Calculated properties

## (100)-oriented orthorhombic LaCN$_{2}$F surface (Cmcm), 3.8 Å slab
HSE06 results
remark: doubtful
ionisation energy: 7.01 eV

## monoclinic Ti$_{3}$In$_{2}$Se$_{6}$ (C2/m)
GAM results
density of electronic states g(E) within roughly 0.4 eV on either side of the Fermi level: 0.672 states/eV per atom

## monoclinic La$_{4}$RhIn (C2/c)
GGA-PBEsol results
bulk modulus K: 37 GPa

## monoclinic TaW$_{2}$MoSi$_{8}$ (C2/m), Ta$_{\mathrm{W}}^{0}$, 36-site supercell
r²SCAN results
average outward breathing displacement of the defect's nearest neighbours: 0.014 Å
largest displacement of a host atom: 0.020 Å

## tetragonal Mn$_{2}$CuGe (P4/mmm), Mn$_{\mathrm{Ge}}^{0}$, 32-site supercell
PBEsol+DMFT results
long-time d-shell moment in the paramagnet (maximum over sites): 3.429 Bohr magnetons
maximum instantaneous local moment of a d shell: 3.620 Bohr magnetons

## tetragonal Ti$_{5}$Si$_{3}$ (I4/mcm), Sn$_{\mathrm{Si}}$ (10-fold site), on 1 of 12 sublattice sites
r²SCAN results
density of electronic states g(E) within roughly 0.4 eV on either side of the Fermi level: 1.019 states/eV per atom

## monoclinic HfTiZr$_{8}$In$_{2}$ (C2/m)
PET-OMat-S (machine-learned potential) results
shear sound speed (polycrystalline): 1.976 km s⁻¹
Θ$_{D}$ (elastic): 235.1 K

## tetragonal CeCoSb$_{2}$ (P4/nmm)
GGA-PBEsol results
enthalpy of formation: -0.64 eV atom⁻¹

## Ba5Zn4Ga (P4/mmm), (110) surface, 8.5 Å film
HSE06 results
remark: doubtful
density of electronic states g(E) within roughly 0.2 eV on either side of the Fermi level: 0.720 states/eV per atom

## orthorhombic Pt$_{2}$Pd$_{4}$B (Fddd), In$_{\mathrm{Pd}}$, on 1 of 16 sublattice sites
r²SCAN results
density of electronic states g(E) within roughly 0.4 eV on either side of the Fermi level: 0.684 states/eV per atom

## (010)-oriented monoclinic Y$_{2}$CuAl$_{3}$ surface (Cm), 11.1 Å slab
LDA results
remark: doubtful
density of electronic states g(E) within roughly 0.2 eV on either side of the Fermi level: 0.737 states/eV per atom

## (11$\bar{2}$0)-oriented trigonal Rb$_{2}$MgFeH$_{6}$ surface (P$\bar{3}$m1), 11.9 Å slab
LDA results
ionisation energy: 2.71 eV

## (100)-oriented triclinic CuTa$_{2}$O$_{6}$ surface (P$\bar{1}$), 3.6 Å slab
GGA-PBEsol results
remark: not the ground state
maximum site-projected spin moment: 0.600 Bohr magnetons

## Sr2Sb (I4/mmm), (100) surface, 7.4 Å film
WC results
remark: doubtful: it includes the strain energy of another functional's geometry
specific surface energy: 0.69 J/m^2

## CoRhAs2P2 (Pc)
r²SCAN0 results
calculated bandgap: 1.60 eV

## hexagonal Ga$_{5}$BN$_{6}$ (P$\bar{6}$2m)
r²SCAN+rVV10 results
calculated bandgap: 2.20 eV

## monoclinic Cu$_{2}$ZrS$_{3}$ (P2$_{1}$/m)
MACE-MPA-0+D3(BJ) (machine-learned potential) results
enthalpy of formation: -0.87 eV atom⁻¹

## rhombohedral Ca$_{3}$Gd$_{4}$O$_{9}$ (R3)
MVS results
maximum site-projected spin moment: 6.768 Bohr magnetons

## orthorhombic ZrIBr$_{2}$ (Cmcm)
r²SCAN+D3(BJ) results
lattice parameter a: 11.81 Å
b lattice parameter: 7.247 Å
lattice parameter c: 6.310 Å
calculated density: 4.649 g/cc
⟨d$_{NN}$⟩: 2.750 Å
mean interatomic distance between iodine and its 2 nearest neighbouring atoms: 2.903 Å

## (11$\bar{2}$0)-oriented rhombohedral Ru$_{2}$Ir$_{2}$CuAl$_{3}$ surface (R$\bar{3}$m), 8.4 Å slab
GGA-PBEsol results
density of electronic states g(E) within roughly 0.2 eV on either side of the Fermi level: 0.913 states/eV per atom

## (001)-oriented alpha-AgVO$_{3}$ surface, 7.9 Å slab
r²SCAN results
ionisation energy: 6.91 eV

## (100)-oriented tetragonal BaVNiAs$_{2}$ surface (I$\bar{4}$m2), 4.0 Å slab
MACE-MPA-0 (machine-learned potential) results
specific surface energy: 0.84 J/m^2

## tetragonal CsMg$_{4}$PAs$_{2}$ (P4/mmm), P$_{\mathrm{i}}^{0}$, pure-element reservoirs, 32-atom supercell
LDA results
remark: doubtful: it includes the strain energy of another functional's geometry
formation energy: 1.55 eV

## hexagonal WSi$_{2}$, vanadium on the silicon site, on 1 of 18 sublattice sites
SevenNet-l3i5+D3(BJ) (machine-learned potential) results
substitutional energy: -0.01 eV

## triclinic InAl$_{5}$As$_{6}$ (P1), O$_{\mathrm{i}}^{0}$, 36-site supercell
DSH results
calculated widest gap in the density of states around E$_{F}$: 2.258 eV
calculated highest occupied to lowest unoccupied eigenvalue gap: 2.258 eV

## B8 BaO, P$_{\mathrm{O}}$, on 1 of 24 sublattice sites
N12 results
calculated highest occupied to lowest unoccupied eigenvalue gap: 0.321 eV

## TaPtTe5 (Cmcm), sheet, 1 layer
r²SCAN+D3(BJ) results
enthalpy of formation: -0.29 eV atom⁻¹

## (001)-oriented orthorhombic W$_{2}$Cr surface (Cmcm), 4.3 Å slab
GGA-PBEsol results
specific surface energy: 3.32 J/m^2

## beta-CuCNS (R3m), Al$_{\mathrm{Cu}}$, on 1 of 8 sublattice sites
HSE06 results
average distance from the dopant site to its nearest neighbor: 1.858 Å
lattice volume change on a per-atom basis: -3.184 %

## (010)-oriented double perovskite Ca$_{2}$ScSbO$_{6}$ surface, 8.5 Å slab
LDA results
ionisation energy: 6.34 eV

## rhombohedral Ni$_{3}$ZnO$_{7}$ (R$\bar{3}$), N$_{\mathrm{O}}$ (next to 3 Ni), on 1 of 28 sublattice sites
HSE06 results
lattice parameter a: 7.356 Å
lattice parameter c: 14.26 Å
average distance from the impurity site to the 3 nearest atoms: 1.822 Å
lattice volume change on a per-atom basis: 0.241 %

## Ti6CoCu (I4/mmm), (100) surface, 10.5 Å film
r²SCAN+rVV10 results
specific surface energy: 2.14 J/m^2